ωB97X-D3(BJ) predicts that the reactant adduct in the vapor-phase protolysis step InCl3 + HBr → InBrCl2 + HCl (singlet) has a r(H–Cl) for the bond made in the reaction of 2.92 Å and a Mayer bond order of the H–Cl bond formed in the reaction of 0.00.

ωB97X-D3(BJ) gives the gas-phase protonolysis TS for MoCl2I2 + HI → MoClI3 + HCl (triplet path) a distance between the H and Cl atoms of the bond being made of 1.42 Å and a BO_Mayer(H–Cl) of the forming bond of 0.63.